First-principles data

When atomic H adsorbed on Al/Sc-terminated Al3Sc(111) precovered with 2.5 acac per nm² (2.03 nm² cell, acac: acetylacetonate) is calculated with optB88-vdW//rev-vdW-DF2 (remark: the same calculation in rev-vdW-DF2 missed its lab check on clean surfaces), the ΔE_form, H2(g) reference is -0.31 eV.

We ran PBEsol on the reconfigured defect derived from C substituting for Pt in Pt2Si (I4/mmm) (remark: not checked against measurements; a host atom left its site as it relaxed) and found that its relative formation energy of C (most stable site = 0) under extreme Pt-rich conditions, at which a native defect forms at no energy cost is 1.80 eV, its relative formation energy of C (most stable site = 0) under extreme Si-rich conditions, at which a native defect forms at no energy cost is 0.00 eV and its formation energy relative to the most stable C site, at the midpoint of the chemical potential range is 0.00 eV.

When the ligand transfer O* + SOBr2 → O-SOBr* + Br*, which hands Br to a top Mg atom (originally bonded to 5 O) on clean MgO(100) surface (in-plane supercell area: 1.41 nm2) is calculated with RPBE//r2SCAN+rVV10 (remark: not checked against measurements; the ligand ends on another atom), the ΔE from the separated reactants to the product is -0.23 eV.

We ran ωB97M-V/C-PCM//B3LYP-D4 on the aqueous cleavage of the Si-Sb bond of SiH2(OH)-SbH2 (a cluster model of antimony-doped silicon) by HF with H3O⁺ (associative reaction path, 1 M etchant as a preformed complex, 3 added explicit waters) (remark: this method missed its lab check) and found that its Gibbs free energy of activation ΔG‡ at 25 °C for the greatest climb from the reactants or any previously reached minimum is 86.6 kJ mol⁻¹ and its common logarithm of the transition-state theory (TST) rate per bond per second with 1 molar pre-associated etchant at 25 °C is -2.4.

When Ti(OiPr)4 adsorbed on a free monolayer of WS2 (coverage 0.72 per nm², intact) is calculated with r2SCAN+rVV10, the closest nonbonded contact between adsorbate Ti and surface S is 3.37 angstrom and the largest Ti-O bond length change upon adsorption is -0.026 angstrom.

We ran ωB97M-V//ωB97X-D3(BJ) on gaseous Ga(Me-amd)2 (name: bis(N,N'-dimethylacetamidinato)gallium) (remark: not checked against measurements) and found that its adiabatic electron affinity (rearranged anion) is 1.36 eV.

When a Ge dangling bond (backed by two Si and one Ge) near the interface of SiO2 on relaxed Si0.5Ge0.5(001) (0.9 Å into the Si0.5Ge0.5 from interface 1, total charge +1, reaction: Ge-H → bare Ge + H in a nearby bond) is calculated with HISS (remark: one path at one site in one model; the products have a lower arrangement; the same calculation in HSE06 missed its lab check), the product-state energy relative to the isolated neutral passivated site and a hole at the top of the Si0.5Ge0.5 valence band is 2.14 eV.

We ran PBEsol on HSE06 geometries on a vanadium atom occupying a Si lattice site paired with a Ga atom occupying a Si lattice site in 4H-SiC (4H polytype, charge -1, spin 1/2, on the hexagonal site of Si and the quasi-cubic site of Si, about Cs symmetry, nucleus: Ga with 4 C at 1.99 to 2.02 Å, part of the defect, 3.08 Å from the atom with the most spin) and found that its ⁶⁹Ga nuclear quadrupole coupling eQV_zz/h is 13.5 MHz and its spin-up minus spin-down electron count in the atom's Voronoi cell is -0.002 electrons.

We ran HSE06 on r2SCAN geometries on Ta interstitial in a-SiO2 (+1 charge state, Fermi level at the middle of the gap, averaged over supercells using the most stable site in each) (remark: not checked against measurements; a learned potential made the glass) and found that its solution energy relative to an isolated Ta atom is -4.38 eV.

We ran DD-PBE0 on HSE06 geometries on a Zr atom occupying a Hf lattice site paired with an In atom occupying a Hf lattice site (ZrHf–InHf) in monoclinic HfO2 (P2_1/c) (charge +1, spin 1, about C1 symmetry, nucleus: Zr with 7 O at 2.04 to 2.22 Å, part of the defect, 2.15 Å from the atom with the most spin) (remark: the isotropic part lacks core polarization) and found that its b(⁹¹Zr) (axial hf coupling, A∥ = a + 2b) is -0.29 MHz.

We ran r2SCAN+rVV10//rev-vdW-DF2 on SiH3N(CH3)2 adsorbed on Si-terminated PtSi(011) (axes b < a < c) precovered with 17.7 Pt per nm² (periodic surface cell of 1.58 square nanometres) (remark: the same calculation in rev-vdW-DF2 missed its lab check on clean surfaces; an adsorbed state may be short-lived; it may split as it lands) and found that its energy of adsorption (negative = exothermic) is -1.48 eV and its ΔΔE_ads vs. clean surface (positive = weaker binding) is 0.15 eV.

We ran harmonic transition-state theory on r2SCAN+rVV10//rev-vdW-DF2 on the reaction RhF6* + H* → RhF5* + HF* on Si-terminated MnP-type RhSi(011) (axes b < a < c) precovered with 12.6 H per nm² (periodic surface cell of 1.58 square nanometres) (remark: the same calculation in rev-vdW-DF2 missed its lab check on clean surfaces' barriers; it may split as it lands; the layer rearranges into a higher form than its reference, and a lower one may exist; only an estimate, as no saddle converged; may be too fast, as any rise to the separated fragments isn't counted) and found that its log10 of the forward rate coefficient in s⁻¹ per surface site at 200 °C, for unit coverages of the reactants is -1.6, its log10 of the forward rate coefficient in s⁻¹ per surface site at 300 °C, for unit coverages of the reactants is 1.0 and its log10 of the forward rate coefficient in s⁻¹ per surface site at 400 °C, for unit coverages of the reactants is 2.9.

When a polar o-phase (Pca21) Hf0.5Zr0.5O2 (100) film with 6 layers of metal ions and vacuum on both sides (polar direction c, Hf and Zr on alternate planes, 1×2 cell, adsorbate-free, 2 Nd on the Hf sublattice with 1 O vacancy per 51 Å² cell, dopants in the innermost layers) is calculated with LDA on r2SCAN+rVV10 geometries (remark: not checked against measurements; the doped film is only metastable), the E_sol, Nd from hexagonal Nd2O3, monoclinic HfO2 given off is 0.555 eV per Nd.

We ran HSE06 on a missing B atom paired with a C atom occupying a B lattice site (VB–CB) in h-BN (at the measured lattice, charge 0, spin 1, about Cs symmetry, nucleus: B with 3 N at 1.40 to 1.46 Å, 1.4 Å from the atom with the most spin) (remark: not fully relaxed) and found that its ¹¹B nuclear quadrupole coupling eQV_zz/h is 3.52 MHz, its asymmetry parameter η is 0.18, its spin-up minus spin-down electron count in the atom's Voronoi cell is 0.003 electrons, its site-projected net spin of s character (PAW sphere) is -0.002 electrons and its PAW-sphere p spin population of the atom is -0.005 electrons.

We ran r²SCAN on a H atom occupying a P lattice site (HP) in ordered In0.25Al0.75P (P-43m) (ordered alloy) and found that its minimum H–Al interatomic distance in charge state +2 is 1.78 angstrom, its hydrogen displacement from the lattice site in the +2 charge state is 0.89 angstrom, its minimum H–Al interatomic distance in charge state 0 is 1.84 angstrom, its hydrogen displacement from the lattice site in the 0 charge state is 1.32 angstrom, its minimum H–Al interatomic distance in charge state -1 is 1.72 angstrom and its hydrogen displacement from the lattice site in the -1 charge state is 1.28 angstrom.

We ran r2SCAN ΔSCF on a Ga atom (with a share of the trapped electrons; neighbours O at 1.89, 1.89 and 1.94 Å; nearest metal Ga at 2.39 Å; 2.52 Å from the defect) at an O vacancy (charge 0; the missing O was bonded to 3 Ga; nearest metals Ga at 1.6 Å, Ga at 2.5 Å, Zn at 2.6 Å, Ga at 2.6 Å and Ga at 3.3 Å) in non-crystalline In–Ga–Zn oxide with [In]:[Ga]:[Zn] = 1:3:2 (remark: not checked against measurements; a learned potential made the glass) and found that its Ga 2p BE shift vs. mean Ga BE of the defect-free film is -0.10 eV.

When diamond(111), with one H on each top C atom, after adsorbing 2.3 HF per nm² (in-plane supercell area: 0.88 nm2) is calculated with r2SCAN+rVV10 (remark: a rebuilt layer, which a real surface needn't reach; this method missed its lab check on level shifts), the VBM of the upper half of the slab vs. vacuum is -4.75 eV and the lowest empty level of the top half of the slab, measured from vacuum is -0.89 eV.

We ran rev-vdW-DF2 on Ru(C2H5)Cp(CO)2 adsorbed on Ru(10-11) (remark: this method missed its lab check on binding energies; some starts fell apart, so it may be short-lived) and found that its adsorption free energy in the harmonic approximation at 200 °C and 10 Pa is -2.11 eV, its adsorption free energy in the harmonic approximation at 300 °C and 10 Pa is -1.77 eV and its adsorption free energy in the harmonic approximation at 400 °C and 10 Pa is -1.45 eV.

When the band of the bend of OH bonded to Ga and In (mixed with the bend of OH bonded to two Zn; the lower in wavenumber of 2 such; one mode per cell) at the reacting site before the step O-SiH3* + H2O → O-SiH2(OH)* + H2 (earlier: SiH3(NiPr2) binds at O-H and loses NiPr2 as HNiPr2) on a-InGaZnO4 with 6.9 surface OH sites per nm² (slab model with a cell area of 1.2 nm²) is calculated with PBEsol (remark: not checked against measurements; one small patch, and a learned potential made the glass; rough, from few k-points), the sum of the two in-plane components of the infrared intensity per cell is 6.3 km/mol.

We ran PBEsol on r2SCAN geometries on vacancy-mediated migration of Ag in TaN (P-62m) (Ta-site substitutional–vacancy pair, vacancy also on the Ta site) (remark: the same calculation in r2SCAN missed its lab check; may not be converged with the cell's size) and found that its activation energy of diffusion at a fixed vacancy concentration is 4.18 eV.

We ran TASK on O on N's site with added H near the interface of Al2SiO5 on GaN(0001) (Al2SiO5/GaN interface 1, gallium-polar (0001) orientation of the GaN, 4.1 Å into the GaN) (remark: one site in one model; a metastable level in HSE06; its depth differs with its charge; the same calculation in HSE06 missed its lab check) and found that its (+2/+1) charge transition level above the VBM of GaN is 3.10 eV.

We ran HSE06 on an Y atom occupying an Al lattice site paired with a B atom occupying an Al lattice site (YAl–BAl) in AlN (most stable geometry for each charge state) (remark: not checked against measurements) and found that its acceptor level (0/−) above E_v is 5.49 eV, its pressure dependence of the (0/-1) level above E_V, d(E_T − E_V)/dP is 18 meV/GPa and its pressure coefficient of the depth of the (0/-1) charge transition level below the conduction band edge is 25 meV/GPa.

We ran rev-vdW-DF2 on an ordered monolayer of the carboxylic acid C12H25NO2 (R-COOH → RCOO* + ½ H2, R = 11-aminoundecyl) on bare Ta(110) (4.35 molecules per nm², 1 per cell) (remark: this kind of calculation missed its lab check; such tilts were far too large; a carboxylate has bent over, and binds through its carbon too) and found that its chain tilt θ_t away from the perpendicular to the surface is 37 °.

We ran optB86b-vdW on r2SCAN geometries on Sn on Mo's site in Mo2C (Pbcn) (remark: not checked against measurements) and found that its solution energy of Sn relative to bulk Sn and bulk Mo is 3.12 eV.